DFT results

Q: What does r²SCAN give for LiF (space group R3m)?
A: The ion-clamped dielectric constant is 1.83, the frequency of the lowest Γ-point optical mode is 35 1/cm, the wavenumber of the highest vibrational mode at the Brillouin zone center with TO–LO splitting is 690 1/cm and the mean polar phonon frequency is 448 1/cm.
Experimentally, LiF (phase not stated) has an electronic permittivity of 1.92 (square of refractive index, labelled sodium D line).

Task: estimate the r²SCAN result for Rh9Ti7 (space group Cmm2).
Answer: magnetization M 0.00 μB per atom

Task: estimate the r2SCAN+rVV10 result for KI2O5F (space group Pc).
Answer: hydrostatic charge constant (dh) 16.2 pC/N, largest shear piezoelectric strain constant 52.4 pC/N and highest piezoelectric coupling k² for thickness-shear vibration 19.9 %

Task: estimate the r2SCAN+rVV10 result for LaLuN2 (space group R-3m).
Answer: frequency of the lowest Γ-point optical mode 14 1/cm, wavenumber of the highest vibrational mode at the Brillouin zone center with TO–LO splitting 540 1/cm and mean polar phonon frequency 14 1/cm

Task: estimate the HSE06 result for SrH2 (space group I4/mmm).
Answer: computed electronic band gap 1.65 eV

Q: What does BEEF-vdW give for SnAl2Cu7 (space group Amm2) (compare: mixture)?
A: The energy of formation ΔEf at the BEEF-vdW level is -0.107 eV per atom, the BEEF-vdW ensemble spread in E_form is 0.037 eV per atom, the ensemble spread of the energy of decomposition into competing phases is 30 meV/atom and the fraction of ensemble samples in which its formation from the competing phases is energetically favourable is 12 %.

Q: What does r2SCAN+rVV10 give for ZrPdSe2S2 (space group R-3m)?
A: The volume is 22.8 Å3/atom.

Q: What does r²SCAN give for Sm2O2Se (space group P-3m1) (remark: 4f levels left out)?
A: The computed electronic band gap is 2.49 eV.

Task: estimate the strained cells' levels (r2SCAN, without spin-orbit coupling) result for GeP2 (space group Pbam) (temperature: 300, bands: hse06, carriers: holes, doping: 19).
Answer: valence-band deformation potential 2.3 eV

Task: estimate the r2SCAN+rVV10 result for Ba3CN2Cl4 (space group R-3m).
Answer: ρ 3.60 g/cm^3, energy relative to competing phases 106 meV/atom and atomization energy per atom 5.04 eV per atom

Task: estimate the r²SCAN result for AlLiS2 (space group I-42d).
Answer: formation energy -1.47 eV per atom

Task: estimate the r²SCAN result for wurtzite MnO (space group P6_3mc).
Answer: conduction-band density of states effective mass 0.38 m0, electron effective mass in the lightest direction 0.39 m0, heaviest principal electron mass 0.39 m0, energy separation to the next conduction band at the CBM 2.41 eV, hole density-of-states effective mass 14.98 m0 and lowest hole effective mass in any crystal direction 2.41 m0

Task: estimate the HSE06 result for BaHAsO3 (space group P21/m).
Answer: computed direct band gap 5.07 eV

Task: estimate the r2SCAN+rVV10 result for Ge7Sb2Se10 (space group R-3m).
Answer: ρ 5.52 g/cm^3, energy relative to competing phases 30 meV/atom and atomization energy per atom 3.44 eV per atom

Q: What does r²SCAN give for Sc2CaO4 (space group Fd-3m)?
A: The ρ is 3.46 g/cm^3, the energy relative to competing phases is 25 meV/atom and the atomization energy per atom is 6.74 eV per atom.
In experiments on Sc2CaO4 (Pnma), the density is 3.89 g/cm³.

Task: estimate the r2SCAN+D4 result for BiS2 (space group C2/m).
Answer: magnetization M 0.00 μB per atom

Task: estimate the r2SCAN with spin-orbit coupling result for PdPtGe2Se2 (space group P21).
Answer: r2SCAN+SOC band gap 0.23 eV

Q: What does PET-OMAD, quasi-harmonic to first order (on a structure that the potential relaxed and DFT didn't) give for BiAgNa2 (space group Cmcm)?
A: The MLIP-predicted CLTE at T = 300 K, averaged over the three axes is 33.0 ×10⁻⁶ K⁻¹, the average Grüneisen parameter at 300 K from a machine-learning potential is 1.46, the linear thermal expansion coefficient along the a axis at 300 K from a machine-learning potential is 35.2 ×10⁻⁶ K⁻¹, the linear thermal expansivity parallel to b at T = 300 K (machine-learned force field) is 17.8 ×10⁻⁶ K⁻¹ and the thermal expansion coefficient along the c axis at 300 K from a machine-learned potential is 46.1 ×10⁻⁶ K⁻¹.

Task: estimate the r²SCAN result for YbNi2P2 (space group I4/mmm).
Answer: volume 13.7 Å3/atom

Task: estimate the r²SCAN result for Ga3Ge4P3 (space group Imm2).
Answer: volume 21.3 Å3/atom

Q: What does r2SCAN+rVV10 give for Ba2BH4Br3 (space group R3m)?
A: The formation energy is -1.40 eV per atom.

Task: estimate the HSE06 result for MgLi6O4 (space group R-3m).
Answer: computed direct band gap 6.87 eV

Q: What does r2SCAN+rVV10 give for Ag4BaTe3 (space group R-3m)?
A: The magnetization M is 0.00 μB per atom.

Task: estimate the r2SCAN+rVV10 result for VO3H2 (space group C2/c).
Answer: ρ 3.36 g/cm^3 and atomization energy per atom 4.90 eV per atom
As measured, VO3H2 (C2/c) has a density of 3.24 g/cm³ (duttonite, calculated from X-ray cell).

Q: What does PBEsol, Reuss's bound at 300 K give for SrPdH3 (space group Pm-3m)?
A: The bulk modulus in the Reuss approximation at 300 K calculated with the PBEsol functional is 80 GPa.

Q: What does HSE06 give for BaAg2Se2 (space group P-3m1)?
A: The computed electronic band gap is 1.61 eV.

Task: estimate the r²SCAN result for Ba2Sr (space group P6222).
Answer: ρ 3.18 g/cm^3 and atomization energy per atom 1.91 eV per atom

Task: estimate the HSE06 result for MgKHF2 (space group Pmma).
Answer: computed electronic band gap 6.16 eV

Task: estimate the r²SCAN result for VNbK2O6 (space group Imm2).
Answer: volume 12.8 Å3/atom

Q: What does Boltzmann equation in PET-MAD, on a structure that the potential relaxed and DFT didn't give for Nb2Be2O5 (space group R3m) (temperature: 300, grain: 20)?
A: The MLIP-BTE ⟨κ_lat⟩ at 300 K is 34.75 W/(m K), the mean lattice contribution to the thermal conductivity at 300 K with all elements monoisotopic (Boltzmann equation, machine-learnt potential) is 35.35 W/(m K), the MLIP-predicted mean relative line width of the phonon modes at 300 K from the Peierls-Boltzmann equation is 1.5 %, the coherence fraction κC/κL at 300 K (MLIP, BTE) is 1 %, the relative weight of the four-phonon channel in the scattering of phonons that carry heat, from MLIP-based Boltzmann transport at 300 K is 13 % and the thermal-conductivity-weighted median phonon mean free path at 300 K from the BTE with a machine-learning interatomic potential is 32.5 nm.

Q: What does PBEsol give for ZnCaGe (space group P6_3/mmc)?
A: The ρph(300 K) along the most conductive axis is 48.19 uOhm cm, the ρ_max/ρ_min over crystal directions is 4.63, the phonon-limited electrical resistivity at 77 K from the Ziman formula is 12.38 uOhm cm, the temperature coefficient of resistivity (TCR) due to electron-phonon scattering at 300 K is 0.35 % per K, the Drude relaxation time at 300 K is 24.2 fs and the plasma frequency (PBEsol) is 1.76 eV.

Task: estimate the r2SCAN, with a core hole result for K3CuMo2O8 (space group P21/c) (element: O).
Answer: average O 1s binding energy (core-hole method) 530.44 eV and span of 1s XPS binding energies over all oxygen sites 0.65 eV